rev-vdW-DF2 predicts that an isolated sheet of aurous bromide (AuBr) (No. 138) (4-layer) has a CBM depth below vacuum of 4.07 eV.

GGA-PBE predicts that tetragonal rutile vanadium(IV) oxide (100) (thickness t = 11.5 Å) has a mean NN distance of 1.855 angstrom, a z_max − z_min of the slab's atomic positions of 11.11 angstrom and a closest atom–atom distance of 1.746 angstrom.

LDA gives an isolated sheet of MgZnAsCl (No. 156) (3-layer) (remark: doubtful) a work function φ of 3.12 eV.

GGA-PBEsol gives the (100) surface plane of anhydrite (anhydrous calcium sulfate) (No. 63) (thickness t = 7.0 Å) a surface formation energy of 0.26 J/m^2.